First-principles data

At the optB86b-vdW level, an isolated sheet of Nb2SSeTe2 shows a work function φ of 5.19 eV.

According to GGA-PBEsol, the (010) surface plane of Cu5Ni (space group #12) (15.1 Å slab) has a work function φ of 4.51 eV.

According to r2SCAN+D4, the (11-20) surface of LaHg2 (space group P6/mmm) (5.0 Å film) has a work function φ of 3.61 eV.

At the DFT-LDA level, the (11-20) surface plane of In2N4ScY (space group #166) (5.0 Å slab) shows a work function φ of 4.13 eV.

At the r²SCAN level, the (001) surface plane of Au2Pd (space group #139) (12.1 Å slab) shows a work function φ of 5.12 eV.

At the GGA-PBEsol level, the (100) surface plane of D023 zirconium trialuminide (space group #139) (6.0 Å slab) shows a work function φ of 4.34 eV. In experiments on ZrAl3 (phase not stated), the work function is 3.31 eV (1400 K, approximate).

At the r²SCAN level, the (001) surface plane of anti-rutile dititanium nitride (9.1 Å slab) shows a work function φ of 3.13 eV.

According to RPBE, the (010) surface plane of Co2Fe3Ni (space group #65) (17.5 Å slab) has a work function φ of 4.26 eV.